First-principles data

At the LAK on r2SCAN geometries level, an O atom (bonded to 3 In and 1 Ga; 2.92 Å from the defect) at an O vacancy holding two H (charge 0; as two H on metals; the missing O was bonded to 2 In, 1 Ga and 1 Zn; nearest metals Ga at 1.8 Å, In at 2.2 Å, In at 2.3 Å, Zn at 2.3 Å and In at 3.6 Å) in amorphous InGaZnO4 (cooled at 270 K/ps) (remark: such values missed their lab check; a learned potential made the glass) shows a NQCC C_Q for ¹⁷O of 1.75 MHz.